dissociative ionization of gaseous AsN by electron impact to give As + N⁺ + 2 e⁻, parent molecule: arsenic mononitride
functional: PBE0-D3(BJ)//ωB97X-D3(BJ)
0 K thermochemical threshold energy: 19.22 eV